First-principles data

We ran DFT-r2SCAN on Ce$_{3}$Rh$_{2}$Ge$_{2}$ (#57) and found that its cell volume per atom is 21.9 Å³/atom.

When RbErBeSe$_{3}$ (#63) is calculated with r2SCAN+rVV10 (remark: 4f levels left out), the energy above the hull (EAH) is 26 meV per atom and the theoretical density is 5.21 g/cm³.

When BaTc$_{2}$F$_{11}$ (#140) is calculated with DFT-r2SCAN, the nearest-neighbour bond length d(Tc–F) is 1.82 angstrom and the nearest-neighbour bond length d(Ba–F) is 2.69 angstrom.

We ran DFT-r2SCAN on Ni$_{3}$Pt (#12) (remark: metallic, and in good metals electrons carry most of the heat) and found that its B/G is 2.13, its longitudinal wave speed c$_{L}$ is 5.16 km s⁻¹, its transverse acoustic velocity is 2.77 km s⁻¹, its mean acoustic wave velocity is 3.10 km s⁻¹, its Debye temp. is 403 K and its κ$_{min}$ is 1.1 W/m·K.